Calculated properties

Within PET-MAD-S 1.6 (machine-learned potential), neutral $\mathrm{La_{Ca}}$ in calcium lanthanum selenide (CaLaSe$_{2}$) (space group I4$_{1}$/amd) (32-site supercell, all Δμ = 0 relative to the elemental phases) is found to have a formation enthalpy of -0.1 eV.
Within DFT-r2SCAN, $\mathrm{Be_{Ge}}$ in diamond-cubic Ge (1-in-32 replacement) is found to have a theoretical largest energy gap near the Fermi level of 0.369 eV and a theoretical HOMO-LUMO gap of 0.000 eV.
A thin (001)-oriented layer of Pd-Ni compound PdNi (approximately 9 Å thick, {311} in cubic notation) was studied in DFT-r2SCAN, where its density of states within about 0.2 eV of the Fermi energy equals 0.865 states/eV per atom, its spin polarisation near the Fermi level equals -69.00 % and its largest on-site spin moment equals 0.974 μB.
Within DFT-r2SCAN, $\mathrm{Sb_{As}}$ (site 1 of 2) in Sc$_{8}$GeAs$_{5}$ (space group I-4) (1-in-10 replacement) is found to have a length of lattice vector a of 8.257 angstrom, a c-axis length of 8.153 angstrom, an average bond length at the dopant site (8 nearest neighbors) of 2.936 angstrom and a volume change per atom of 1.841 %.
The (010) surface of CoPS (space group P21/c) (13.4 Å film) was studied in DFT (LDA), where its electron work function equals 5.2 eV.
Within DFT-PBEsol, $\mathrm{Ru_{Ir}}$ in Ti-Ta-Ir-Co compound TiTaIr$_{2}$Co$_{4}$ (space group P4mm) (1-in-8 replacement) is found to have an energy of substitution of 0.7 eV.
Within rMS-RPBEl, a thin (10-10)-oriented layer of La-Pt-Pd-In compound LaPtPdIn (ca. 8 Å thick) is found to have an electron work function of 3.3 eV.
Within DFT-r2SCAN, a (11-20) slab of WCrCN (space group P3m1) (5.6 Å slab) is found to have a density of states within about 0.2 eV of the Fermi energy of 0.521 states/eV per atom.
Within PET-MAD-S 1.6 (machine-learned potential), the Y-Pt-Zn-Al compound YPtZnAl$_{2}$ (space group I4mm) is found to have a lowest zone-center optical phonon frequency (negative if imaginary) of 87.64 1/cm.
Within DFT-PBEsol, a (110) slab of Ti-Ta-Mo-Rh compound TiTaMoRh (space group F-43m) (4.4 Å slab) is found to have a density of states within about 0.2 eV of the Fermi energy of 0.759 states/eV per atom.
$\mathrm{Mn_{Mo}}$ (site 2 of 2) in beta-MoMgO$_{4}$ (space group C2/m) (1-in-4 replacement) was studied in DFT-PBEsol, where its total spin magnetic moment of the cell equals 1 μB and its largest on-site spin moment equals 0.688 μB.
PtZr$_{2}$GeSi (space group C2/m) was studied in DFT-r2SCAN, where its atomic volume equals 17 Å³ per atom.
Within DFT-HSE06, a (100) slab of calcium magnesium antimonide (CaMgSb$_{2}$) (space group Pmmn) (4.4 Å slab) is found to have an ionization potential (IP) of 4.6 eV.
A neutral Se vacancy (site 2 of 2) in Mo2VSe2Te4 (space group P3m1) (36-atom cell) was studied in DFT (LDA) (remark: doubtful: the moment doesn't fit the electron count, so bands are partly filled on this k-mesh), where its total spin magnetic moment of the cell equals 3.282 μB and its largest on-site spin moment equals 0.962 μB.
Within PET-OMAD-S (machine-learned potential), zinc cadmium tantalum nitride (Zn$_{3}$CdTa$_{2}$N$_{6}$) (space group C2) is found to have a G$_{Hill}$ of 25.56 GPa, a Hill Young's modulus E$_{H}$ of 70.44 GPa, a maximum zone-centre vibrational frequency of the computational cell of 791.0 1/cm, a Hill-averaged Poisson ratio of 0.378, a polycrystalline P-wave velocity of 3.855 km/s and an isotropic aggregate V$_{S}$ of 1.708 km/s.
Within DFT-PBEsol, tantalum rhodium silicide (TaRhSi) (space group Pnma) is found to have an E$_{f}$ of -0.9 eV/atom.